RuSb (Pnma) by DFT (PBEsol) (remark: not checked against measurements) -> specific Sharvin conductance, (111) plane 0.700 ×10¹⁵ S/m², average Sharvin conductance per unit area over all plane orientations 0.636 ×10¹⁵ S/m²
monoclinic HfO₂ (P2₁/c), Sc_{Hf}, charge 0, spin 1/2, about C1 symmetry, nucleus: O with 3 Hf at 2.03 to 2.16 Å, 2.77 Å from the atom with the most spin by DD-PBE0 on HSE06 geometries (remark: a lower, rearranged state exists) -> ¹⁷O A_iso -7.83 MHz, anisotropic part b of the ¹⁷O hyperfine interaction (A∥ = a_iso + 2b) -9.45 MHz, ¹⁷O quadrupole coupling constant -1.22 MHz, local spin population from Voronoi analysis 0.054 electrons
single Co adatom on the Ru(0001) surface whose outermost layer is one-quarter Ni by transition-state theory on RPBE with r2SCAN+rVV10's prefactor (remark: not checked against measurements; the added element's arrangement is assumed) -> adatom hop rate per path along the easy diffusion direction at 25 °C 180000 s⁻¹, adatom hop rate per path along the easy diffusion direction at 100 °C 5.1e+06 s⁻¹, adatom hop rate per path along the easy diffusion direction at 250 °C 2.3e+08 s⁻¹, adatom hop rate per path along the easy diffusion direction at 400 °C 1.9e+09 s⁻¹
gas-phase reaction GaMe2(NHEt) → GaMe2 + NHEt by r2SCAN-D4//PBE0-D3(BJ) (remark: not checked against measurements) -> bond dissociation enthalpy at 298 K 338.1 kJ/mol
a-SiO₂ with a surface OH coverage of 4.1 per nm², reaction O-H* + Ru(EtCp)(dmpd) → O-Ru(EtCp)* + Hdmpd (Ru(EtCp)(dmpd) = (2,4-dimethylpentadienyl)(ethylcyclopentadienyl)ruthenium) at a full inhibitor layer of (dimethylamino)trimethylsilane (bound by SiMe3(NMe2) + H* → SiC3H9* + C2H7N; 2.8 per nm²), less one molecule per cell,, A = 1.45 nm² per cell by r2SCAN+rVV10 (remark: not checked against measurements; one patch of a glass that a learned potential made; the slab has a lower form) -> adsorbed-product state energy with respect to the isolated reactants -0.07 eV, net reaction energy with reactants and products at infinite separation 1.33 eV
CF₂ on Si(100)-(2×1) bearing a NH₂–H pair on every dimer in the same-side (non-alternating) arrangement along the row, undissociated, 0.85 molecules/nm² by r2SCAN+rVV10 (remark: at best metastable, as a reacted form is lower in r2SCAN+rVV10) -> shortest bond from adsorbate C to surface N 1.55 Å, largest change in C–F bond distance upon adsorption 0.115 Å
amorphous InGaZnO4, O atom (bonded to 2 In, 1 Ga and 1 Zn; 3.56 Å from the defect) at interstitial H (charge -1; as a hydroxyl; nearest metals In at 2.6 Å, Zn at 2.6 Å, Ga at 2.7 Å, In at 2.7 Å and In at 2.7 Å) by HSE06 on r2SCAN geometries (remark: such values missed their lab check; a learned potential made the glass; metals trap two of the electrons, and in HSE06 such forms are almost never as stable as charge +1) -> C_Q(¹⁷O) 1.81 MHz
isolated neutral Be–Tl atom pair, lowest-lying state found, measured from the free-atom dissociation limit by scalar-relativistic MP2 (remark: not checked against measurements; lacks spin-orbit coupling, which matters here) -> interatomic potential at 1.3 Å 14.89 eV, interatomic potential at 1.4 Å 10.05 eV, interatomic potential at 1.5 Å 6.774 eV, interatomic potential at 1.6 Å 4.554 eV, interatomic potential at 1.8 Å 2.087 eV, interatomic potential at 2 Å 0.502 eV
reaction Ir(cod)* + O* → Ir* + cyclo[CH(O)CH2CH2CHCHCH2CH2CH]* on Ir(111), cod: 1,5-cyclooctadiene by harmonic transition-state theory on RPBE//rev-vdW-DF2 (remark: only an estimate, as no saddle converged) -> 200 °C forward rate constant per site at unit coverages, log10(k/s⁻¹) -28.6, 300 °C forward rate constant per site at unit coverages, log10(k/s⁻¹) -21.5, 400 °C forward rate constant per site at unit coverages, log10(k/s⁻¹) -16.4, log10 of the reverse rate constant in s⁻¹ at 300 °C, per site at unit coverages 1.5
gas-phase dissociative electron attachment e⁻ + InMe2(OSiH3) → InMe(OSiH3)⁻ + CH3 by B2GP-PLYP-D3(BJ)//ωB97X-D3(BJ) (remark: not checked against measurements) -> thermodynamic threshold energy at 0 K 0.55 eV
gas-phase dissociative ionization e⁻ + PdCp → Pd⁺ + Cp + 2 e⁻ by CCSD(T)//ωB97X-D3(BJ) (remark: not checked against measurements; a structure keeps a stray imaginary mode) -> thermodynamic threshold energy at 0 K 10.21 eV
CuAl (C2/m), W_{Al}, 2d Wyckoff site of Al, cell setting with β = 125° by RPBE + defect scattering theory (remark: not checked against measurements) -> Tr(Δρ0)/(3c) (c → 0) 46.1 μΩ cm per at.%
rutile SnO2 (P42/mnm), F on O's site next to a vacancy of O, in its lowest form at each charge by hybrid DFT (HSE06) (remark: the pair may not be bound; its two charges lie on unlike sites or axes; not checked against measurements) -> (+3/+1) transition level above the valence band 1.96 eV, pressure derivative of the (+3/+1) level position above the valence-band maximum 2 meV/GPa, pressure derivative of the (+3/+1) level depth below the conduction-band minimum 53 meV/GPa
wurtzite AlN, O_{N}-Zr_{Al} pair, charge 0, Cs symmetry, atom: the defect's O, with 3 Al and 1 Zr as neighbours by PBEsol at r2SCAN's lattice (remark: the ground state's spin is unsure) -> highest single-atom vibrational wavenumber with all other atoms frozen 587 1/cm
gas-phase dissociative ionization e⁻ + WCp2 → WCp + Cp⁺ + 2 e⁻ by PBE0-D3(BJ)//ωB97X-D3(BJ) (remark: not checked against measurements; a ground state's spin is unsure; a structure keeps a stray imaginary mode) -> thermodynamic threshold energy at 0 K 14.08 eV
ordered In₀.₁₂₅Al₀.₈₇₅N (Cm), Asᵢ, alloy with an ordered atomic arrangement by r2SCAN with HSE06 band edges (remark: a lower state may be missing; the guest may have taken a host atom's site) -> highest stable charge q 5 e
MeOH adsorbed on bare TiN(111), ending in Ti, undissociated, 1.08 molecules/nm² by r2SCAN+rVV10 (remark: the slab's magnetism is unchecked; the slab's magnetism is probably much exaggerated; at best metastable, as a reacted form is lower in r2SCAN+rVV10) -> shortest bond from adsorbate O to surface Ti 2.29 Å, largest change in C–O bond distance upon adsorption 0.047 Å, largest change in O–H bond distance upon adsorption 0.027 Å, largest change in C–H bond distance upon adsorption -0.007 Å
SiH3OC(CH3)(CHC(CH3)(O)) adsorbed on Si-terminated MnP-type RhSi(011) (axes b < a < c) by detailed balance with unit sticking on rev-vdW-DF2 (remark: this method missed its lab check on binding energies; a lower, chelated state may have been missed) -> log10(k_des/s⁻¹) at 200 °C -0.7, log10(k_des/s⁻¹) at 300 °C 2.7, log10(k_des/s⁻¹) at 400 °C 5.1
CoSi (P213), free-standing 1.08 nm diameter [100] nanowire, 38 atoms per repeat, as Co19Si19, 300 K, current along the wire by DFT (r2SCAN) (remark: not checked against measurements; magnetic here, unlike the bulk, perhaps spuriously; functionals differ widely on its moments) -> ballistic quantum conductance at ΔEF = -0.2 eV 3.31 G₀, ballistic quantum conductance at ΔEF = -0.1 eV 1.85 G₀, ballistic quantum conductance at ΔEF = +0.1 eV 1.44 G₀, ballistic quantum conductance at ΔEF = +0.2 eV 2.16 G₀
ligand-loss step Al(N(CH₃)₂)3Br(ad) → Al(N(CH₃)₂)2Br(ad) + N(CH₃)₂(ad) on the Al/Sc-terminated Al₃Sc(111) slab by optB88-vdW//rev-vdW-DF2 (remark: the same calculation in rev-vdW-DF2 missed its lab check) -> intrinsic activation energy of the surface step, from the adsorbed reactant 0.73 eV
antipolar Pbca polymorph of Hf₀.₅Zr₀.₅O₂ co-substituted with yttrium (6.25% of metal sites) and cerium (3.12% of metal sites) and compensated by oxygen vacancies (1.56% of oxygen sites), relaxed lattice parameters and positions (zero stress), one Zr₁₅Hf₁₄Y₂CeO₆₃ SQS, no configurational averaging by HSE06 on r2SCAN+rVV10 geometries (remark: not checked against measurements) -> top of the occupied states relative to that of the polar Pca2_1 phase, anion-aligned -0.09 eV, lowest unoccupied level relative to that of the polar Pca21 phase, aligned at the anions -0.05 eV
CCN* -> C2* + N* on γ-TiAl(110) with Al termination by rev-vdW-DF2 -> C–N distance in the transition state, breaking bond 1.90 Å, TS imaginary mode frequency with a frozen slab (absolute value) 416 1/cm, net QTAIM charge on the adsorbate in the transition state -4.17 e, zero-point vibrational energy correction to the forward reaction barrier -0.05 eV
β-Si₃N₄(0001) passivated by 6.0 NH₂ and 6.0 NH per nm², etch step (*N)SiF3 + H2O(g) + H2O(g) → *NH + H2O(g) + SiF3(OH)(g) (H2O breaking the last Si-N back bond, with a second H2O as the proton's relay; once the site has reacted with 2 HF; the site also has a dative bond), surface area of 1.50 nm² per cell by rev-vdW-DF2//r2SCAN+rVV10 (remark: not checked against measurements; the reference surface relaxed to a lower form) -> pre-reaction coadsorption energy of both molecules, negative when bound -1.07 eV
θ-CuAl₂ (101)[010] symmetric tilt grain boundary with Zn replacing Al, solute coverage 4.34 atoms/nm² by PBEsol + Landauer transport (remark: the same calculation in r2SCAN missed its lab check on pure metals' clean boundaries; a lower structure of the clean boundary exists; may not be converged) -> impurity-induced excess boundary resistance (resistance × area) -0.072 fΩ m², area-specific resistance 0.565 fΩ m², R̄ 36.4 %, specific Landauer conductance (per unit area) 0.6433 ×10¹⁵ S/m²